Simulation summary

formula & case & method & remark & result \\
\hline
TiN(111) + 1 ML O (next-layer N sites) + 1/3 ML H (on O) & bis(tert-butylimido)bis(dimethylamido)molybdenum adsorbed, 1.62 nm² supercell & transition-state theory on r2SCAN+rVV10 & not checked against measurements & molecular desorption activation energy from the local Arrhenius slope at 250 °C 1.36 eV; log10 of the attempt frequency for molecular desorption in s⁻¹ at 250 °C 20.4; common logarithm of k$_{des}$ in s⁻¹ for the molecularly adsorbed species leaving intact at 150 °C 4.2; common logarithm of k$_{des}$ in s⁻¹ for the molecularly adsorbed species leaving intact at 250 °C 7.3; common logarithm of k$_{des}$ in s⁻¹ for the molecularly adsorbed species leaving intact at 350 °C 9.4; common logarithm of k$_{des}$ in s⁻¹ for the molecularly adsorbed species leaving intact at 450 °C 10.9 \\
amorphous HfO$_{2}$ slab terminated by 6.7 F per nm² & MoCl5 adsorbed on a full inhibitor layer of butanethiol (bound by BuSH + F* → C4H9S* + HF; 4.2 per nm²), 1.19 nm² supercell & transition-state theory on optB88-vdW//r2SCAN+rVV10 & not checked against measurements; one patch of a glass that a learned potential made; the slab has a lower form; with estimated vibrations & molecular desorption activation energy from the local Arrhenius slope at 400 °C 0.81 eV; common logarithm of k$_{des}$ in s⁻¹ for the molecularly adsorbed species leaving intact at 250 °C 8.7; common logarithm of k$_{des}$ in s⁻¹ for the molecularly adsorbed species leaving intact at 400 °C 10.5; common logarithm of k$_{des}$ in s⁻¹ for the molecularly adsorbed species leaving intact at 550 °C 11.6 \\
dried amorphous SiO2, with strained, exposed Si and 1.4 free OH per nm² & tricarbonyl(trimethylenemethane)ruthenium adsorbed on a full inhibitor layer of (dimethylamino)trimethylsilane (bound by SiMe3(NMe2) → SiC3H9* + C2H6N*; 0.7 per nm²), 1.45 nm² cell & transition-state theory on HSE06-D3(BJ)//r2SCAN+rVV10 & not checked against measurements; one patch of a glass that a learned potential made; the slab has a lower form; with estimated vibrations & molecular desorption activation energy from the local Arrhenius slope at 250 °C 0.67 eV; common logarithm of k$_{des}$ in s⁻¹ for the molecularly adsorbed species leaving intact at 150 °C 9.5; common logarithm of k$_{des}$ in s⁻¹ for the molecularly adsorbed species leaving intact at 250 °C 11.1; common logarithm of k$_{des}$ in s⁻¹ for the molecularly adsorbed species leaving intact at 350 °C 12.1 \\
bare ruthenium(10$\bar{1}$0) & bis(ethylcyclopentadienyl)ruthenium adsorbed on a full inhibitor layer of aniline (bound by aniline → C6H6N* + ½ H2; 3.3 per nm²), 0.92 nm² supercell & transition-state theory on r2SCAN+rVV10 & not checked against measurements; crowded by its periodic images; r2SCAN+rVV10's magnetism here may be an artefact; with estimated vibrations & molecular desorption activation energy from the local Arrhenius slope at 250 °C 0.93 eV; log10 of the attempt frequency for molecular desorption in s⁻¹ at 250 °C 18.2; common logarithm of k$_{des}$ in s⁻¹ for the molecularly adsorbed species leaving intact at 150 °C 7.1; common logarithm of k$_{des}$ in s⁻¹ for the molecularly adsorbed species leaving intact at 250 °C 9.3; common logarithm of k$_{des}$ in s⁻¹ for the molecularly adsorbed species leaving intact at 350 °C 10.7 \\
bare tungsten(110) & HfCl4 adsorbed on a full inhibitor layer of benzenethiol (bound by PhSH → C6H5S* + ½ H2; 2.0 per nm²), 1.48 nm² supercell & transition-state theory on rev-vdW-DF2//r2SCAN+rVV10 & not checked against measurements; with estimated vibrations & molecular desorption activation energy from the local Arrhenius slope at 250 °C 0.58 eV; common logarithm of k$_{des}$ in s⁻¹ for the molecularly adsorbed species leaving intact at 150 °C 11.4; common logarithm of k$_{des}$ in s⁻¹ for the molecularly adsorbed species leaving intact at 250 °C 12.7 \\
a-Al$_{2}$O$_{3}$:OH (7.2 per nm²) with Ru(chd)(CO)$_{2}$* from the Ru(chd)(CO)$_{3}$ → Ru(chd)(CO)$_{2}$* + CO step & H2 adsorbed, 1.11 nm² supercell & transition-state theory on optB88-vdW//r2SCAN+rVV10 & not checked against measurements; one patch of a glass that a learned potential made; the slab has a lower form & molecular desorption activation energy from the local Arrhenius slope at 250 °C 0.03 eV; common logarithm of k$_{des}$ in s⁻¹ for the molecularly adsorbed species leaving intact at 150 °C 12.8; common logarithm of k$_{des}$ in s⁻¹ for the molecularly adsorbed species leaving intact at 250 °C 12.9; common logarithm of k$_{des}$ in s⁻¹ for the molecularly adsorbed species leaving intact at 350 °C 12.9; common logarithm of k$_{des}$ in s⁻¹ for the molecularly adsorbed species leaving intact at 450 °C 12.9 \\
amorphous MoO$_{3}$ with 4.1 OH/nm² (model of the native oxide on Mo) & HfCl4 adsorbed on a full inhibitor layer of pyridine (bound by pyridine → C5H4N* + H*; 2.0 per nm²), 1.46 nm² supercell & transition-state theory on rev-vdW-DF2//r2SCAN+rVV10 & not checked against measurements; its electronic state is in doubt; one patch of a glass that a learned potential made; with estimated vibrations & molecular desorption activation energy from the local Arrhenius slope at 250 °C 1.82 eV; common logarithm of k$_{des}$ in s⁻¹ for the molecularly adsorbed species leaving intact at 150 °C -3.9; common logarithm of k$_{des}$ in s⁻¹ for the molecularly adsorbed species leaving intact at 250 °C 0.2; common logarithm of k$_{des}$ in s⁻¹ for the molecularly adsorbed species leaving intact at 350 °C 3.0 \\
bare molybdenum(110) & tris(tert-butoxy)(hydroxy)silane adsorbed on a full inhibitor layer of aniline (bound by aniline → C6H6N* + ½ H2; 2.6 per nm²), 1.54 nm² supercell & transition-state theory on r2SCAN+rVV10 & not checked against measurements; with estimated vibrations & molecular desorption activation energy from the local Arrhenius slope at 250 °C 0.89 eV; log10 of the attempt frequency for molecular desorption in s⁻¹ at 250 °C 19.7; common logarithm of k$_{des}$ in s⁻¹ for the molecularly adsorbed species leaving intact at 150 °C 9.0; common logarithm of k$_{des}$ in s⁻¹ for the molecularly adsorbed species leaving intact at 250 °C 11.1; common logarithm of k$_{des}$ in s⁻¹ for the molecularly adsorbed species leaving intact at 350 °C 12.4 \\